First-principles data

crystal & space group & functional & remark & result \\
\hline
Pr4N2Te3 & Pnma & r2SCAN+rVV10 shifted to the HSE06 gap & 4f levels left out & calculated absorption onset relative to the band gap 0.54 eV; absorption threshold for vertical transitions at α = 10 μm⁻¹ 2.52 eV; linear absorption coefficient (direct transitions, 589 nm) 2.8 per μm; ideal PCE at 0.5 μm absorber thickness (direct transitions only) 17.9 % \\
Mg$_2$AuAl$_3$ & P6$_3$/mmc & DFT-r2SCAN & - & Al quadrupolar coupling magnitude 1.91 MHz; frequency of the uppermost Al NQR line 0.538 MHz \\